Calculated properties

rSCAN run on CdSeMoO₆, sheet, -1.5% biaxial strain in its plane finished: ionization energy = 9.0 eV
PBE+D3(BJ) run on zinc chloride (ZnCl₂), sheet, -1% biaxial strain in its plane finished: calculated smallest direct gap = 4.715 eV
DFT (PBEsol) run on monoclinic Ru₃Ga₄ in C2/m, no. 12, +1% biaxial strain in the (100) plane finished: lattice constant a = 11.47 Å, lattice constant b = 4.108 Å, lattice constant c = 5.148 Å, density = 8.499 g/cm³, mean distance to the nearest neighbour = 2.510 Å, shortest distance from Ga to its first shell of neighbours = 2.529 Å
DFT-LDA run on Y2Se3 in R-3m finished: elastic constant C33 = 42.30 GPa, elastic constant C44 = 7.72 GPa, Poisson's ratio (Hill average) = 0.282
DFT (PBE) run on trigonal Ba₂MnSnO₆ in P-3m1, no. 164 finished: volume = 16 Å³ per atom
DFT (PBE) run on Ni8CN in P4/mmm, spins ferromagnetic (remark: doubtful) finished: spin polarisation near the Fermi level = -40.34 %
PET-OMAD-S (machine-learned potential) run on orthorhombic ZrPtGe₂ in Pmn2₁, no. 31, +1.5% shear strain between [010] and [100] finished: energy relative to the unstrained cell = 0.842 meV/atom, shear stress = 1.024 GPa
HSE06@PBE run on orthorhombic ordered Sn₀.₂₅Si₀.₇₅O₂ in Cmmm, no. 65 finished: calculated smallest direct gap = 5.502 eV
rev-vdW-DF2 run on monoclinic ordered MoSe₀.₇₅Te₁.₂₅ in Pm, no. 6 finished: volume = 24 Å³ per atom
DFT (PBE) run on chalcopyrite copper gallium diselenide, +3% biaxial strain in the (001) plane finished: energy relative to the unstrained cell = 9.073 meV/atom, mean in-plane stress, positive in tension = 2.096 GPa
DFT (PBE) run on cubic Cs₂TlAuBr₆ in Fm-3m, no. 225 finished: density of states within about 0.2 eV of the Fermi level = 0.341 states/eV per atom
r2SCAN meta-GGA run on triclinic ordered ScIn₀.₅Ga₀.₅O₃ in P1, no. 1, P1 order with 50% unlike pairs (remark: doubtful: it includes the strain energy of another functional's geometry) finished: formation energy = -2.8 eV per atom